Computed values

BaAuGa [P213], (001) surface, 6.9 Å film
functional: r2SCAN
mean distance to the nearest neighbour: 2.737 Å
distance between the film's outermost nuclei: 5.250 Å
shortest distance between two atoms: 2.489 Å

Cs2 F6 Ir1 K1 [Fm-3m], (110) slab, t_film = 6.4 Å
functional: HSE06
mean distance to the nearest neighbour: 2.242 Å
distance between the film's outermost nuclei: 5.402 Å
shortest distance between two atoms: 1.984 Å

PbSe [P63/mmc], (10-10) surface, 3.6 Å film
functional: r2SCAN
mean distance to the nearest neighbour: 2.956 Å
distance between the film's outermost nuclei: 1.551 Å
shortest distance between two atoms: 2.956 Å

Hf2TaS3Te3 [Cm], sheet, 1 layer
functional: r2SCAN+D3(BJ)
mean distance to the nearest neighbour: 2.606 Å
height between the outermost atoms: 3.857 Å
lattice constant a: 3.686 Å
lattice constant b: 19.15 Å